Simulation summary

Calculations on the reaction O-H* + AlMe2(OiPr) → O-AlMe2* + iPrOH (AlMe2(OiPr) = isopropoxodimethylaluminium) at a full inhibitor layer of bis(dimethylamino)dimethylsilane (bound by SiMe2(NMe2)2 + H* → SiC4H12N* + C2H7N; 2.1 per nm²) on a-SiO2 with an OH site density of 4.1 sites/nm² (1.45 nm² cell) with ωB97M-V//r2SCAN+rVV10 (remark: not checked against measurements; one patch of a glass that a learned potential made; the slab has a lower form) yield a reaction energy from the separated reactants to the adsorbed products of -1.41 eV and an overall reaction energy, separated reactants to separated products of -0.37 eV. Calculations on the elementary step CH2CHOH* + * → CH2COH* + H* on Rh(111) with rev-vdW-DF2 (remark: not checked against measurements) yield a reaction energy at infinite separation of the adsorbed species of -0.26 eV. With HSE06-D3(BJ)//r2SCAN+rVV10, we obtain for the reaction O-H* + Hf(OtBu)4 → O-Hf(OtBu)3* + tBuOH (Hf(OtBu)4 = tetrakis(tert-butoxo)hafnium) on a-Ta2O5 with an OH site density of 4.7 sites/nm² (1.27 nm² cell) (remark: not checked against measurements; one patch of a glass that a learned potential made; the slab has a lower form) a reaction energy from the separated reactants to the adsorbed products of -2.42 eV, an overall reaction energy, separated reactants to separated products of -1.55 eV and an energy of desorption of the volatile product of 0.88 eV. Calculations on SiBrCl3(a) → SiBrCl2(a) + Cl(a) on the Si-terminated (110) face of Mo5Si3 with optB88-vdW//rev-vdW-DF2 (remark: not checked against measurements) yield a reaction energy at infinite separation of the adsorbed species of -1.57 eV. With RPBE//rev-vdW-DF2, we obtain for the reaction Mo(N(CH3)2)4* → Mo(CH3NCH2)(N(CH3)2)3* + H* on Si-terminated hexagonal MoSi2(10-11) (remark: this method puts whole depositions too far uphill) a reaction energy at infinite separation of the adsorbed species of -0.34 eV. Calculations on the reaction Si(nPr)Cl3 → SiC3H7Cl2* + Cl* (Si(nPr)Cl3 = trichloro(propyl)silane) on pristine Cu(111) (0.88 nm² cell) with rev-vdW-DF2//r2SCAN+rVV10 (remark: not checked against measurements) yield a reaction energy from the separated reactants to the adsorbed products of -0.98 eV. With RPBE//r2SCAN+rVV10, we obtain for the reaction nPrCOOH → C4H7O2* + H* (by O-H scission, with the H going to the surface's N; nPrCOOH = butanoic acid) on bare TiN(100) (1.16 nm² cell) (remark: not checked against measurements) a reaction energy from the separated reactants to the adsorbed products of -0.64 eV. With r2SCAN+rVV10, we obtain for the reaction Si3H8 → SiH(SiH3)2* + H* on a-Al2O3 with an OH site density of 7.2 sites/nm² (1.11 nm² cell) (remark: not checked against measurements; a product has no bond to the surface, and might desorb; one patch of a glass that a learned potential made; the slab has a lower form) a reaction energy from the separated reactants to the adsorbed products, with the surface annealed of -0.22 eV. With r2SCAN+rVV10//rev-vdW-DF2, we obtain for the dissociation step *CHC → *CH + *C on the (111) facet of Ir (remark: not checked against measurements) a reaction energy at infinite separation of the adsorbed species of -0.79 eV. Calculations on the reaction CHNC* → CNC* + H* on Co(0001) with r2SCAN+rVV10//rev-vdW-DF2 (remark: not checked against measurements) yield a reaction energy at infinite separation of the adsorbed species of 0.19 eV. With r2SCAN+rVV10//rev-vdW-DF2, we obtain for Me-amd* + NH3* → HMe-amd* + NH2* on the Ru(10-11) surface (HMe-amd: N,N'-dimethylacetamidine, Me-amd: N,N'-dimethylacetamidinate) (remark: not checked against measurements) a reaction energy at infinite separation of the adsorbed species of 0.00 eV. Calculations on the reaction MoCl5 → MoCl4* + Cl* at a full inhibitor layer of iodoethane (bound by EtI → C2H4* + I* + ½ H2; 2.7 per nm²), less one molecule per cell, on pristine W(110) (1.48 nm² cell) with optB88-vdW//r2SCAN+rVV10 (remark: not checked against measurements; its electronic state is in doubt; the inhibitors move aside, over an unknown barrier; the reference layer relaxed to a lower form) yield a reaction energy from the separated reactants to the adsorbed products of -5.30 eV. Calculations on the reaction CH3* → CH2* + H* on Al-terminated θ-CuAl2(001) precovered with 8.2 CH3 per nm² (1.46 nm² cell) with RPBE//rev-vdW-DF2 (remark: not checked against measurements; the surface itself rearranges; the layer rearranges into a higher form than its reference, and a lower one may exist) yield a reaction energy at infinite separation of the adsorbed species of 0.22 eV. Calculations on the reaction Ru(Me-amd)(CO)* → Ru(Me-amd)* + CO* on Al-terminated RuAl(100) (Me-amd: N,N'-dimethylacetamidinate) with r2SCAN+rVV10//rev-vdW-DF2 (remark: this method puts whole depositions too far uphill) yield a reaction energy at infinite separation of the adsorbed species of 2.41 eV. With r2SCAN+rVV10, we obtain for the reaction [C4H9S]* + Hf(NMe2)4 → NMe2* + [C4H9S]Hf(NMe2)3 (Hf(NMe2)4 = tetrakis(dimethylamido)hafnium) at a full inhibitor layer of butanethiol (bound by BuSH + OH* → C4H9S* + H2O; 3.3 per nm²) on amorphous HfO2 with 6.7 OH per nm² (1.19 nm² cell) (remark: not checked against measurements; one patch of a glass that a learned potential made) a reaction energy from the separated reactants to the adsorbed products of -0.31 eV and an overall reaction energy, separated reactants to separated products of 0.03 eV. With optB88-vdW//rev-vdW-DF2, we obtain for the surface reaction Mo(CH2CHCHCH2)3(ads) + O(ads) → Mo(CH2CHCHCH2)2(ads) + CH2CHCH(CH2)O(ads) on Mo(110) (remark: this method puts whole depositions too far uphill) a reaction energy at infinite separation of the adsorbed species of 0.94 eV. Calculations on the reaction [C5H7O2]* + Ru(tmm)(CO)3 → [C5H7O2]Ru(tmm)(CO)2* + CO (Ru(tmm)(CO)3 = tricarbonyl(trimethylenemethane)ruthenium) at a full inhibitor layer of acetylacetone (enol) (bound by Hacac + OH* → C5H7O2* + H2O; 2.8 per nm²) on Cu2O(100) with 5.6 bridging OH/nm² (model of native copper oxide) (1.43 nm² cell) with r2SCAN+rVV10 (remark: not checked against measurements; the separated products may be too high) yield an overall reaction energy, separated reactants to separated products of 1.22 eV. With rev-vdW-DF2, we obtain for N(CH3)2 ligand loss, Al(N(CH3)2)Cl2* → AlCl2* + N(CH3)2*, on the Al/Rh-terminated (110) face of RhAl (remark: this method puts whole depositions too far uphill) a reaction energy at infinite separation of the adsorbed species of 0.43 eV. Calculations on the etch step (*N)3Si(NH2) + HF(g) + HF(g) → (*N)2SiF(NH2) + *NH + HF(g) (HF breaking the Si-N back bond, with a second HF as the proton's relay) on (10-10) face of beta-Si3N4 carrying 4.5 NH2 and 4.5 NH groups per square nanometer (1.32 nm² cell) with HSE06-D3(BJ)//r2SCAN+rVV10 with a ωB97M-V cluster correction (remark: not checked against measurements) yield an overall reaction energy (isolated reactants to isolated products) of -0.38 eV and a ΔE_rxn from isolated reactants to adsorbed products (before desorption) of -1.30 eV. With optB88-vdW//rev-vdW-DF2, we obtain for the reaction cyclo[CH2CH2CHCHCH]* → CpH* + H* on Si-terminated HfSi(210) (axes b < c < a) (remark: not checked against measurements) a reaction energy at infinite separation of the adsorbed species of 0.05 eV. Calculations on the ligand transfer F* + SiCl4 → Cl* + SiFCl3, which hands Cl to a top Ga atom (originally bonded to 3 F and 2 O) on fluorinated β-Ga2O3(010) with 11.6 F/nm² (1.37 nm² cell) with ωB97M-V//r2SCAN+rVV10 (remark: not checked against measurements; the ligand ends on another atom; the surface is metastable, as it has a lower form) yield an overall reaction energy, separated reactants to separated products of -0.89 eV. Calculations on cleavage of fluorine from surface-bound SiClF, with SiCl and F both staying adsorbed, on C54-TiSi2(111) terminated by silicon with optB88-vdW//rev-vdW-DF2 (remark: not checked against measurements) yield a reaction energy at infinite separation of the adsorbed species of 0.37 eV. With r2SCAN+rVV10, we obtain for the reaction 2 N (adatoms) → N2(g) (desorption of a group V dimer) at two adatoms in neighbouring hollows (bare N and bare N) on clean InN(0001) with N adatoms (not counting the cost of moving one adatom there from the 2×2 pattern, 1.30 nm² cell) (remark: not checked against measurements) a reaction energy to the separated products of -2.40 eV, a ΔE_r to the adsorbed product state, prior to desorption of -2.63 eV and an energy required to desorb the gaseous product of 0.23 eV. Calculations on CoH* → Co* + H* on CoSi(100) (Co/Si termination) with r2SCAN+rVV10//rev-vdW-DF2 (remark: this method puts whole depositions too far uphill; the energy of spin polarization is rev-vdW-DF2's; the slab's lower magnetic state isn't used) yield a reaction energy at infinite separation of the adsorbed species of 0.51 eV. With RPBE//rev-vdW-DF2, we obtain for the reaction SiH2(a) → SiH(a) + H(a) on IrSi(011), Si termination, b < a < c axis convention (remark: not checked against measurements) a reaction energy at infinite separation of the adsorbed species of -0.07 eV. Calculations on the reaction H2* + Cl* → HCl* + H* on Si-terminated ZrSi2(021) (axes c < a < b) with RPBE//rev-vdW-DF2 (remark: not checked against measurements) yield a reaction energy at infinite separation of the adsorbed species of 0.92 eV. Calculations on the reaction Si-Si + HF → Si-F + H-Si of one molecule with one Si-Si bond in Si52N56H16 supercell representing Si-rich amorphous SiN:H with 13 at% H (mean over 3 typical bonds) with rev-vdW-DF2 on r2SCAN+rVV10 geometries (remark: the same calculation in r2SCAN+rVV10 missed its lab check on reaction energies; the glass is a bond-switching model; many such bonds gave no path) yield a ΔE_rxn (vs. free molecule + empty glass, negative = favourable) of -0.61 eV. With rev-vdW-DF2, we obtain for CHOH(a) → HCO(a) + H(a) on the Si-terminated (110) face of Mo3Si (remark: not checked against measurements) a reaction energy at infinite separation of the adsorbed species of -0.06 eV. With RPBE//r2SCAN+rVV10, we obtain for the etch step HBr(g) → Br (on 1 Zr) + H (on 1 O) (HBr splitting its H-Br bond, starting over Zr and O) on hydroxylated monoclinic ZrO2(-111), with 4.5 bridging OH per nm² (1.33 nm² cell) (remark: not checked against measurements) an E_rxn (product minus isolated reactants) of -0.84 eV. Calculations on CCHCHCHCC* → CCHCHCHC* + C* on Al/Sc-terminated Al3Sc(111) with RPBE//rev-vdW-DF2 (remark: not checked against measurements; an adsorbed atom has sunk below the surface) yield a reaction energy at infinite separation of the adsorbed species of -0.21 eV. Calculations on the reaction H* + H* → H2(g) (recombinative desorption) at facing atoms of two dimer rows (Si-H and Si-H) on H-passivated Si(001)-(2×1) (2.36 nm² cell) with rev-vdW-DF2//r2SCAN+rVV10 (remark: not checked against measurements) yield a reaction energy to the separated products of 2.30 eV, a ΔE_r to the adsorbed product state, prior to desorption of 2.24 eV and an energy required to desorb the gaseous product of 0.06 eV. Calculations on CCCHCC(ads) → CHCC(ads) + C2(ads) on mixed-terminated (Al/Ni) NiAl(110) with RPBE//rev-vdW-DF2 (remark: not checked against measurements) yield a reaction energy at infinite separation of the adsorbed species of 0.55 eV.